Calculated properties

compound & case & functional & remark & E$_{TS}$ relative to the separated reactants [eV] & activation barrier relative to the adsorbed state [eV] & TS energy on the inhibited surface relative to that on the uninhibited surface, each at its best site [eV] \\
\hline
a-HfO$_{2}$ (6.7 OH/nm²) & reaction O-H* + Hf(NO3)4 → O-Hf(NO3)3* + HNO3 at a full inhibitor layer of aniline (bound by aniline + OH* → C6H6N* + H2O; 4.2 per nm²), less one molecule per cell,, supercell area of 1.19 nm² & optB88-vdW//r2SCAN+rVV10 & not checked against measurements; from a constrained structure, not a true saddle; one patch of a glass that a learned potential made & -0.60 & 0.39 & 0.92 \\